Calculations on InSn₂Sb [I4̄2d, No. 122] (type: NaFeO2) with a second structure type yield a relative volume change on going to the α-NaFeO₂-type phase of -21.0 % and a ΔE_g (DFT) for the transition to the α-NaFeO₂-type phase of 0.00 eV.

Calculations on henmilite (Ca₂Cu[B(OH)₄]₂(OH)₄) [P1̄, No. 2] with r²SCAN+rVV10 yield an enthalpy of formation of -1.7 eV/atom.

With diffusion Monte Carlo on cohesion (with LDA's fixed nodes), we obtain for Be4Te3Se [I-42m] a cohesive energy E_coh from diffusion quantum Monte Carlo of 3.54 eV/atom.

With r²SCAN+rVV10, we obtain for the (331) surface of antifluorite Na2Se [Fm-3m] a specific surface energy of 0.4 J m⁻².

Calculations on NiP₂O₆ [C2/c, No. 15] with a test of r²SCAN+U's magnetic order (no splitting calculated) (remark: not an altermagnet) yield a HSE06 mean altermagnetic band splitting of 0.000 eV.

With r2SCAN, we obtain for LaAl5 [P6/mmm] a density of 3.79 g/cm^3, a formation energy with respect to competing phases of 36 meV atom⁻¹, a cohesive energy per atom of 3.93 eV/atom and a N(E_F) of 0.49 per eV per atom.

With diffusion Monte Carlo on cohesion (with LDA's fixed nodes, against r²SCAN), we obtain for Ba3Sc2O6 [I4/mmm] a diffusion Monte Carlo correction to the cohesive energy of -0.08 eV/atom.

Calculations on DyMgIn [P6̄2m, No. 189] with r2SCAN (remark: 4f moments left out) yield a total magnetic moment per atom of 0.0 μ_B/atom.

With PBEsol+DMFT at 600 K with a fixed double counting, paramagnetic, we obtain for MnCoAl5 [P4/mmm] a DMFT spectral gap in the paramagnetic state of 0.0 eV, a largest instantaneous local magnetic moment along one axis from DMFT of 3.01 Bohr magnetons and a maximum single-axis long-lived local moment of the paramagnetic phase from DMFT of 2.65 Bohr magnetons.

Calculations on KTcO₄ [P2₁/c, No. 14] with r²SCAN+rVV10 yield a density of 3.24 g/cm^3, a formation energy with respect to competing phases of 34 meV atom⁻¹ and a cohesive energy per atom of 4.99 eV/atom.

Calculations on L10 FePt with r²SCAN+DMFT at 600 K with a fixed double counting yield a DMFT magnetic-ion character of the band-edge states (lesser of the two edge values, 0 if there is no gap or a broad band defines it) of 0.00 %.

Calculations on Ca(SCN)₂(100) surface [C2/c, No. 15] with r2SCAN yield a specific surface energy of 0.2 J m⁻².